Simulation summary

Gd2PdAl3 in P63/mmc, H at an interstitial site (H_i) by DFT-r2SCAN => Eb of one added H atom -0.07 eV, volume change on inserting one H atom 3.6 Å^3, M_tot(host cell + one H atom) − M_tot(host cell) 0.45 μB
Y2GaAs in Cmcm, H at an interstitial site (H_i) by r2SCAN+rVV10 => Eb of one added H atom 0.36 eV, volume change on inserting one H atom 0.2 Å^3, M_tot(host cell + one H atom) − M_tot(host cell) 0.00 μB
NbW5 in Cmmm, H at an interstitial site (H_i) by DFT-r2SCAN => Eb of one added H atom -0.48 eV, volume change on inserting one H atom 3.3 Å^3, M_tot(host cell + one H atom) − M_tot(host cell) 0.00 μB
Sc2MgO in R-3m, interstitial H by DFT-PBEsol => Eb of one added H atom 0.94 eV, volume change on inserting one H atom 1.1 Å^3, M_tot(host cell + one H atom) − M_tot(host cell) 0.00 μB
Co28Al in I-43m, H at an interstitial site (H_i) by DFT-r2SCAN => Eb of one added H atom -0.36 eV, volume change on inserting one H atom 2.2 Å^3, M_tot(host cell + one H atom) − M_tot(host cell) -0.01 μB, net magnetic moment reduction caused by one added H atom 0.01 μB
Sc4In2O9 in P-3c1, H at an interstitial site (H_i) by DFT-r2SCAN => Eb of one added H atom -2.37 eV, volume change on inserting one H atom 9.3 Å^3, M_tot(host cell + one H atom) − M_tot(host cell) 1 μB
MgCu4In in F-43m, interstitial H by DFT-r2SCAN => Eb of one added H atom -0.29 eV, volume change on inserting one H atom 3.8 Å^3, M_tot(host cell + one H atom) − M_tot(host cell) 0.00 μB
Zr3TiN4 in R-3m, H at an interstitial site (H_i) by DFT-r2SCAN => Eb of one added H atom -1.49 eV, volume change on inserting one H atom 3.0 Å^3, M_tot(host cell + one H atom) − M_tot(host cell) 0.00 μB
Ti5NbC4 in C2/m, H at an interstitial site (H_i) by DFT-r2SCAN => Eb of one added H atom 0.85 eV, volume change on inserting one H atom 0.0 Å^3, M_tot(host cell + one H atom) − M_tot(host cell) -0.15 μB
Ni7PtSi8 in P-1, H at an interstitial site (H_i) by DFT-r2SCAN => Eb of one added H atom -1.01 eV, volume change on inserting one H atom 2.6 Å^3, M_tot(host cell + one H atom) − M_tot(host cell) 0.00 μB
Gd2Te3 in P-4m2, H at an interstitial site (H_i) by DFT-r2SCAN => Eb of one added H atom -0.79 eV, volume change on inserting one H atom 0.7 Å^3, M_tot(host cell + one H atom) − M_tot(host cell) 0.00 μB
ZnBeGe2N4 in I-4, H at an interstitial site (H_i) by DFT-r2SCAN (remark: may include the filling of a band) => Eb of one added H atom -2.70 eV
LaMgGeSi in I41/amd, H at an interstitial site (H_i) by DFT-r2SCAN => Eb of one added H atom 0.29 eV, volume change on inserting one H atom -1.1 Å^3, M_tot(host cell + one H atom) − M_tot(host cell) 0.00 μB
Nb3C in Pmmn, H at an interstitial site (H_i) by DFT-r2SCAN => Eb of one added H atom 0.43 eV, volume change on inserting one H atom 1.9 Å^3, M_tot(host cell + one H atom) − M_tot(host cell) 0.00 μB
Cu3SbTe4 in I-42m, H at an interstitial site (H_i) by r2SCAN+rVV10 => Eb of one added H atom -0.93 eV, volume change on inserting one H atom 0.2 Å^3, M_tot(host cell + one H atom) − M_tot(host cell) 0.00 μB
Hf2Ni7 in C2/m, H at an interstitial site (H_i) by DFT-r2SCAN => Eb of one added H atom 0.27 eV, volume change on inserting one H atom 1.8 Å^3, M_tot(host cell + one H atom) − M_tot(host cell) 0.00 μB
Ti2GeSi in P21/m, H at an interstitial site (H_i) by DFT-r2SCAN => Eb of one added H atom -0.16 eV, volume change on inserting one H atom 1.3 Å^3, M_tot(host cell + one H atom) − M_tot(host cell) 0.00 μB
Zr3Ta3N in Fd-3m, H at an interstitial site (H_i) by DFT-r2SCAN => Eb of one added H atom 0.80 eV, volume change on inserting one H atom 3.2 Å^3, M_tot(host cell + one H atom) − M_tot(host cell) 0.00 μB
GdMg2Cu9 in P63/mmc, H at an interstitial site (H_i) by DFT-r2SCAN => Eb of one added H atom -0.16 eV, volume change on inserting one H atom 3.6 Å^3, M_tot(host cell + one H atom) − M_tot(host cell) 0.00 μB
Ca2Pd9As3 in C2/c, H at an interstitial site (H_i) by DFT-r2SCAN => Eb of one added H atom 0.15 eV, volume change on inserting one H atom 0.6 Å^3, M_tot(host cell + one H atom) − M_tot(host cell) 0.00 μB
SrPd4Bi2 in P42/mnm, H at an interstitial site (H_i) by DFT-r2SCAN => Eb of one added H atom 0.10 eV, volume change on inserting one H atom 4.2 Å^3, M_tot(host cell + one H atom) − M_tot(host cell) 0.00 μB
Rh18Zn10AlB8 in P4/mbm, H at an interstitial site (H_i) by DFT-r2SCAN => Eb of one added H atom -0.37 eV, volume change on inserting one H atom 2.5 Å^3, M_tot(host cell + one H atom) − M_tot(host cell) 0.00 μB
σ-Nb2Al, H at an interstitial site (H_i) by DFT-r2SCAN => Eb of one added H atom 0.47 eV, volume change on inserting one H atom 3.2 Å^3, M_tot(host cell + one H atom) − M_tot(host cell) 0.00 μB
Ba2CuSi in Amm2, H at an interstitial site (H_i) by DFT-r2SCAN => Eb of one added H atom 0.73 eV, volume change on inserting one H atom 9.2 Å^3, M_tot(host cell + one H atom) − M_tot(host cell) 2.22 μB
Mo5B3 in I4/mcm, H at an interstitial site (H_i) by DFT-r2SCAN => Eb of one added H atom -0.32 eV, volume change on inserting one H atom 2.2 Å^3, M_tot(host cell + one H atom) − M_tot(host cell) 0.00 μB
TiNb2Mo in Immm, H at an interstitial site (H_i) by DFT-r2SCAN => Eb of one added H atom 0.49 eV, volume change on inserting one H atom 2.3 Å^3, M_tot(host cell + one H atom) − M_tot(host cell) 0.00 μB
Cu4Ge in I4/m, H at an interstitial site (H_i) by DFT-r2SCAN => Eb of one added H atom -0.62 eV, volume change on inserting one H atom 4.1 Å^3, M_tot(host cell + one H atom) − M_tot(host cell) 0.00 μB
HfTaN in P4/nmm, interstitial H by DFT-r2SCAN => Eb of one added H atom 0.07 eV, volume change on inserting one H atom 1.8 Å^3, M_tot(host cell + one H atom) − M_tot(host cell) 0.00 μB
Ca2Pd2Al in C2/c, H at an interstitial site (H_i) by DFT-r2SCAN => Eb of one added H atom 0.20 eV, volume change on inserting one H atom 5.7 Å^3, M_tot(host cell + one H atom) − M_tot(host cell) 0.00 μB
Hf3Zr2N4 in C2/m, H at an interstitial site (H_i) by DFT-r2SCAN => Eb of one added H atom 0.58 eV, volume change on inserting one H atom -0.3 Å^3, M_tot(host cell + one H atom) − M_tot(host cell) 0.00 μB
Mg3PaN4 in P2/c, interstitial H by DFT-r2SCAN => Eb of one added H atom 0.93 eV, volume change on inserting one H atom 4.3 Å^3, M_tot(host cell + one H atom) − M_tot(host cell) -0.92 μB
Fe7Pt6 in R-3m, H at an interstitial site (H_i) by DFT-r2SCAN => Eb of one added H atom -0.39 eV, volume change on inserting one H atom 4.0 Å^3